formula & space group & method & remark & ΔH$_{f}$ [eV atom⁻¹] \\
\hline
ZrWSi$_{4}$ & F222 & DFT-LDA & - & -0.5 \\
Y$_{5}$Al$_{3}$O$_{12}$ & P$\bar{1}$ & DFT (PBE) & - & -3.3 \\
Zn2AsBr & P3m1 & DFT (PBEsol) & doubtful: it includes the strain energy of another functional's geometry & -0.3 \\
PtPd2NiSi4 & Pm & LAK & doubtful: it includes the strain energy of another functional's geometry & -0.4 \\